Computed values

At the r²SCAN level, ZrNb2Ga [Cmcm] shows a Ga 4p orbital occupancy per atom of 2.4 and a mean energy of the filled gallium 4p states measured from the Fermi level of -2.09 eV.